| compound | symmetry | system | functional | result |
|---|---|---|---|---|
| gallium monoarsenide | - | Pd_Ga | HSE06 hybrid DFT | distance from the Pd atom to its nearest neighbour, As (charge -2) 2.40 Å; displacement of the Pd atom from the lattice site (charge -2) 0.03 Å |
| zinc-blende AlAs | F-43m | Pd on Al's site | DD-RSH-CAM | distance from the Pd atom to its nearest neighbour, As (charge +1) 2.42 Å; displacement of the Pd atom from the lattice site (charge +1) 0.24 Å; distance from the Pd atom to its nearest neighbour, As (charge 0) 2.45 Å; displacement of the Pd atom from the lattice site (charge 0) 0.11 Å; distance from the Pd atom to its nearest neighbour, As (charge -1) 2.44 Å; displacement of the Pd atom from the lattice site (charge -1) 0.19 Å |